Simulation summary

MoO(NH)* → Mo(OH)N* on the Mo/N-terminated β-Mo2N(001) surface by rev-vdW-DF2 (remark: this method puts whole depositions too far uphill) → reaction energy (each species adsorbed separately) 0.81 eV
Ga-substituted polar orthorhombic Hf0.5Zr0.5O2 with Ga on 18.8% of cation sites and 4.69% of the O sites vacant to compensate it, zero external stress, one Hf13Zr13Ga6O61 SQS supercell, one domain, index 1 for the long axis and 3 for the polar axis, pointing along P relative to fluorite by HSE06 (remark: not checked against measurements) → elastic constant C11 255 GPa, elastic constant C22 342 GPa, elastic constant C33 321 GPa, elastic constant C23 110 GPa, elastic constant C13 67 GPa, elastic constant C12 109 GPa
HCl-mediated Si–O bond scission in the SiO2 model cluster Si(OH)3-OSiH3 in water, associative mechanism, 3 additional explicit waters, preformed etchant complex at 1 mol/L by ωB97M-V/SMD//B3LYP-D4 (remark: this method missed its lab check) → electronic energy of the reactant complex relative to the separated reactants -49.0 kJ/mol, electronic energy of the first transition state relative to the separated reactants (Si-Cl forms and 2 H transfers) 20.0 kJ/mol, electronic energy of the second transition state relative to the separated reactants (Si-O breaks) 23.4 kJ/mol, electronic energy of the product complex relative to the separated reactants 0.6 kJ/mol
hydroxylated α-cristobalite SiO2(101) with 4.9 single silanols per nm², reaction O-Hf(C5H5)(NMe2)2* → O-Hf(C5H5)(NMeCH2)* + HNMe2 (hydrogen transfer between ligands; following O-H* + HfCp(NMe2)3 → O-Hf(C5H5)(NMe2)2* + HNMe2; the grafted Hf is bonded to one O of the surface), 1.63 nm² surface cell by HSE06-D3(BJ)//r2SCAN+rVV10 (remark: not checked against measurements) → activation barrier 1.53 eV, reverse barrier (from the adsorbed products) 0.84 eV
single Ru adatom at a square-microfacet (A-type) step on Ru(0001) with Mg occupying every third site along its edge by transition-state theory on PBEsol (remark: the same calculation in r2SCAN+rVV10 missed its lab check on barriers; the adatom is metastable, as it's lower once it enters or rearranges the surface; the added element's arrangement is assumed) → rate per path of hopping along the step's foot (25 °C) 3.2e-18 s⁻¹, rate per path of hopping along the step's foot (100 °C) 3.8e-12 s⁻¹, rate per path of hopping along the step's foot (250 °C) 3.2e-05 s⁻¹, rate per path of hopping along the step's foot (400 °C) 0.23 s⁻¹
Mo(110)/a-Al2O3/Mo(110), O atom (bonded to 2 Al at 1.75 to 1.81 Å and 2 Mo at 2.26 to 2.46 Å; 1.9 Å into the amorphous Al2O3 from the electrode's outer plane) in a stack by LAK ΔSCF on r2SCAN geometries (remark: atoms' shifts narrowly missed their lab check; one small model of the interface; the stack has a lower, rebuilt form; the oxide's binding energies are probably too high) → core-level O 1s binding energy (from the Fermi level, calibrated to one measured line) 531.25 eV
InGaZnO4 (amorphous, quench rate = 270 K/ps), O atom (bonded to 1 In, 1 Ga and 1 Zn; 3.79 Å from the defect) at an O vacancy (charge 0; the missing O was bonded to 2 In, 1 Ga and 1 Zn; nearest metals Zn at 1.8 Å, In at 1.9 Å, In at 2.7 Å, Ga at 3.3 Å and Ga at 3.5 Å) by LAK on r2SCAN geometries (remark: such values missed their lab check; a learned potential made the glass; includes a lasting rearrangement of the glass) → quadrupole coupling C_Q of ¹⁷O 3.31 MHz
Al6Re (Cmcm), vacancy-mediated Al self-diffusion jump, 2.66 Å hop from the Al 8e site to a symmetry-equivalent site, Δr = (0.35, 0, 0) in fractional coordinates by PBEsol (remark: not checked against measurements) → energy barrier 0.28 eV
amorphous 1:4:1 indium-gallium-zinc oxide, In atom (neighbours O at 2.01, 2.03, 2.12, 2.17 and 2.57 Å; nearest metal Ga at 3.05 Å; 2.51 Å from the defect) at an O vacancy (charge +2; the missing O was bonded to 2 In and 1 Ga; nearest metals Ga at 2.2 Å, In at 2.5 Å, In at 2.6 Å, Ga at 3.1 Å and In at 3.4 Å) by LAK ΔSCF on r2SCAN geometries (remark: not checked against measurements; a learned potential made the glass; without the cell's charged background, about 0.2 eV higher per unit of positive charge) → core-level In 3d binding-energy shift (relative to its element's mean in the defect-free film) 0.24 eV
gas-phase reaction AlMe2(NHiPr) → AlHMe2 + HN=CMe2 by transition-state theory on ωB97M-V//PBE0-D3(BJ) (remark: not checked against measurements; the saddle lies below the separated products) → log10 of the high-pressure rate constant in s⁻¹ (200 °C) -2.5, log10 of the high-pressure rate constant in s⁻¹ (300 °C) 0.3, log10 of the high-pressure rate constant in s⁻¹ (400 °C) 2.2
TiBr adsorbed on Al-terminated Al3Ti(110) by rev-vdW-DF2 (remark: this method missed its lab check; the program warned about an electronic state) → formation energy (against Ti(s), HBr(g) and H2(g)) -1.60 eV
TaN (P-62m), H trapped at a vacancy of Ta, the lowest of the inequivalent Ta sites by RPBE on rescaled r2SCAN geometries (remark: not checked against measurements) → log10 of the vacancies per host atom needed to trap half of the H (100 °C) -17.1, log10 of the vacancies per host atom needed to trap half of the H (400 °C) -9.8, log10 of the vacancies per host atom needed to trap half of the H (800 °C) -6.5
6-atom Al cluster adsorbed on Si(111) whose top Si atoms each carry one CH3, without surface reaction by PBEsol (remark: the same calculation in r2SCAN+rVV10 missed its lab check) → energy of the heaped or upright form less the flat-lying form -1.07 eV
formation of adsorbed 1,3-cyclohexadiene and O* from cyclo[CH(O)CHCH2CH2CHCH]* on Rh(211), chd: 1,3-cyclohexadiene by optB88-vdW//rev-vdW-DF2 (remark: not checked against measurements) → reaction energy (each species adsorbed separately) -1.41 eV
gaseous RuMeF3, name: trifluoro(methyl)ruthenium by binary-encounter-Bethe (BEB) theory on Hartree-Fock orbitals with an ωB97M-V threshold (remark: not checked against measurements; Hartree-Fock's electronic state may differ from DFT's; a ground state's spin is unsure) → total electron-impact ionization cross section at 100 eV 9.35 Å², total electron-impact ionization cross section at 200 eV 8.46 Å², total electron-impact ionization cross section at 500 eV 5.52 Å², total electron-impact ionization cross section at 1000 eV 3.50 Å²
O2_S in free-standing monolayer 1T-HfS2 by rev-vdW-DF2 (remark: a shallow level, mostly set by the cell's size; depends on the cell's size; one charge is never the lowest in HSE06 (negative U); such values missed their lab check) → transition level above valence band (-1/-2) 0.61 eV, transition level below conduction band (-1/-2) 0.61 eV, transition level relative to the vacuum level (-1/-2) -5.90 eV
Ta2AlC (P63/mmc), Co migration by the vacancy mechanism, on Al's site, paired with a vacancy of Al by RPBE on r2SCAN geometries (remark: the same calculation in r2SCAN missed its lab check; a lower path may be missing; diffusion in real samples may be far faster) → activation energy of diffusion with equilibrium vacancies (against bulk Al) 3.50 eV
amorphous indium gallium oxide with an atomic In:Ga ratio of 3:1, O atom (bonded to 3 In; 3.48 Å from the defect) at an O vacancy (charge 0; the missing O was bonded to 3 In and 1 Ga; nearest metals Ga at 1.5 Å, In at 1.8 Å, In at 2.4 Å, In at 3.3 Å and Ga at 3.3 Å) by HSE06 on r2SCAN geometries (remark: such values missed their lab check; a learned potential made the glass) → quadrupole coupling C_Q of ¹⁷O 6.41 MHz
polar orthorhombic (Pca21) Hf0.5Zr0.5O2 with Pb on 6.25% of the cation sites and compensating vacancies on 3.12% of the O sites, stress-free, one quasi-random Hf15Zr15Pb2O62 cell, lowest unconstrained path found for polarization reversal in 32 formula units by LDA (remark: not checked against measurements) → switching barrier 27.5 meV per formula unit
MgO (magnesium monoxide), P replacing O (P_O) by r2SCAN with HSE06 band edges (remark: such peaks were too low in GaN; this method missed its lab check on levels) → emission peak if radiative (hole capture at charge -1) 2.36 eV
vapor-phase oxidative addition (OA) step Co(CO)3 + H2 → CoH2(CO)3 by CCSD(T)//ωB97X-D3(BJ) (remark: the same calculation in ωB97M-V missed its lab check on transition metals' reaction enthalpies; a large T1 diagnostic; a species has a lower, rearranged form; the path may end in a higher isomer of the product) → reaction enthalpy at 298 K -8.6 kJ/mol
the Si vacancy on Hf/Si-terminated C49 HfSi2(001), ideal cut by PBEsol + transition-state theory with r2SCAN vibrations (remark: the same calculation in r2SCAN missed its lab check on pure metals' adatoms; this ideal face wouldn't be stable in equilibrium) → log10 of the defect's own diffusion coefficient in cm²/s at 300 °C (along [100]) -10.7, log10 of the surface mass-transport diffusivity δD in cm³/s at 100 °C (along [100], stoichiometric crystal) -37.7, log10 of the surface mass-transport diffusivity δD in cm³/s at 300 °C (along [100], stoichiometric crystal) -28.0, log10 of the surface mass-transport diffusivity δD in cm³/s at 400 °C (along [100], stoichiometric crystal) -25.3
ZrO2 (polar orthorhombic, No. 29) doped with Gd and Ta on 6.25% and 6.25% of the cation sites respectively, stress-free boundary conditions, one quasirandom Zr28Gd2Ta2O64 simulation cell, whole-cell polarization switching that swaps polar and spacer layers by HSE06 on r2SCAN+rVV10 geometries (remark: not checked against measurements) → switching barrier 32.4 meV per formula unit
amorphous Al2O3 with 7.2 OH per nm², F atom (bonded to Hf, and to Al of the surface) of intact adsorbed HfF4, coverage 0.90 per nm² by PBEsol ΔSCF on r2SCAN+rVV10 geometries (remark: its lab check passed, but had no case like this; one small patch, and a learned potential made the glass; the surface is metastable, as it has a lower form; a bond of the surface opens) → core-level F 1s binding energy (from the vacuum level of the adsorbate-free surface, calibrated to one measured line) 690.19 eV
Zn and Ti co-doped wurtzite GaN (8.33% and 8.33% of cation sites, respectively), (0001)-oriented film at -2% biaxial strain, single Ga40Zn4Ti4N48 special quasirandom structure by PBEsol (remark: the same calculation in HSE06 missed its lab check) → calculated band gap (counting any defect levels) 1.47 eV
gaseous CH3CF2⁺, singlet, cation of: 1,1-difluoroethyl radical by ωB97X-D3(BJ) → zero-point energy 1.316 eV, highest harmonic wavenumber 3199 cm-1
clean TiN(100), reaction MoCl5 → MoCl4* + Cl* at a full inhibitor layer of hexafluoroacetylacetone (enol) (bound by Hhfac → C5HO2F6* + ½ H2; 2.8 per nm²), 1.78 nm² supercell by optB88-vdW//r2SCAN+rVV10 (remark: not checked against measurements; an unconfirmed saddle) → transition-state energy (relative to the separated reactants) 0.44 eV, shift of the transition-state energy by the inhibitor (inhibited less uninhibited surface, each at its best site) 5.51 eV
gaseous TaCl4(OtBu), name: (tert-butoxo)tetrachlorotantalum by ωB97X-D3(BJ) → shortest Ta-Cl distance (center to ligand) 2.304 Å, longest Ta-Cl distance (center to ligand) 2.345 Å, Ta-O distance 1.797 Å, smallest Cl-Ta-Cl angle 87 degrees, largest Cl-Ta-Cl angle 170 degrees, smallest Cl-Ta-O angle 94 degrees
GaN (gallium mononitride), F in an interstitial position (F_i), total magnetic moment 1 μB for q = 0 and 0 μB for q = -1 by HSE06 (remark: one charge is never the lowest (negative U); such energies were too low in their lab check) → vertical emission energy if radiative (electron capture at charge 0) 0.56 eV, vertical photoionization energy (hole release from charge 0) 2.66 eV
Si30C10O55H30 supercell representing OSG (SiCOH) with 1 terminal methyl per 3 Si, one NO molecule, at the bottleneck of one simulation cell, centered 1.8 Å from the nearest atom of the unperturbed glass, shortest guest–host contact O···H 2.44 Å by PBE0-D3(BJ) on r2SCAN+rVV10 geometries (remark: not checked against measurements; the glass is a bond-switching model; the search can miss sites where the gas takes an electron or reacts; the top is approximate, as no saddle converged) → barrier to permeation (highest point of the easiest path through the glass, relative to the free gas) 0.00 eV, barrier to diffusion (highest point of the easiest path through the glass, relative to the lowest site) 0.24 eV
unsupported 8-cation-layer (011) slab cleaved from ferroelectric o-HfO2 (Pca21), polar c axis, +3% in-plane biaxial strain, unpassivated, face labels refer to the polarization before relaxation by one-shot HSE06 on r2SCAN+rVV10 orbitals and geometries (remark: not checked against measurements; the film left that phase as it relaxed, and what it became depends on the search; the k-mesh can miss a band edge) → ionisation energy (polarization's positive face) 7.05 eV, ionisation energy (polarization's negative face) 7.05 eV, electron affinity (polarization's positive face) 1.47 eV, electron affinity (polarization's negative face) 1.47 eV, calculated band gap (counting any surface states) 5.58 eV
β-Si3N4(0001) with NH2 and NH coverages of 6.0 and 6.0 nm⁻², band of the antisymmetric Si-N stretch of NH bonded to two Si (mixed with the bend of NH bonded to two Si; one mode per cell) at the reacting site after the step N-H* + Hf(NMe2)4 → N-Hf(NMe2)3* + HNMe2, cell area 1.5 nm² by r2SCAN+rVV10 (remark: not checked against measurements; the product may have lower forms) → infrared intensity (per cell, field normal to the surface) 0.4 km/mol